[r2SCAN on HSE06 geometries] β-silicon nitride, Mg on the Si site adjacent to O on the N site, charge 0, spin 1/2, on the N site with 3 Si at a mean 1.74 Å, about C1 symmetry, nucleus: N with 3 Si at 1.74 to 1.76 Å, 2.79 Å from the atom with the most spin: quadrupole coupling eQVzz/h of ¹⁴N = -1.49 MHz, net spin on the atom (in its Voronoi cell) = 0.086 electrons
[r2SCAN on HSE06 geometries] wurtzite aluminum nitride, As on the Al site, charge +1, spin 1/2, about Cs symmetry, nucleus: N with 3 Al at 1.90 to 1.94 Å and 1 As at 1.94 Å, 3.32 Å from the atom with the most spin, mean of 2 alike (remark: this charge is never the stable one): quadrupole coupling eQVzz/h of ¹⁴N = 2.45 MHz, net spin on the atom (in its Voronoi cell) = 0.157 electrons
[r2SCAN on HSE06 geometries] hexagonal gallium(III) nitride, As on the N site adjacent to a N-site vacancy, charge 0, spin 1/2, about Cs symmetry, nucleus: N with 4 Ga at 1.92 to 1.97 Å, 4.7 Å from the atom with the most spin: quadrupole coupling eQVzz/h of ¹⁴N = -0.15 MHz, net spin on the atom (in its Voronoi cell) = 0.083 electrons
[r2SCAN on HSE06 geometries] Si2N2O (space group Cmc21), vacancy of O next to a vacancy of Si, charge 0, spin 1, about C1 symmetry, nucleus: N with 2 Si at 1.70 to 1.71 Å, 3.0 Å from the atom with the most spin (remark: the ground state is unsure): quadrupole coupling eQVzz/h of ¹⁴N = 4.23 MHz, net spin on the atom (in its Voronoi cell) = 0.720 electrons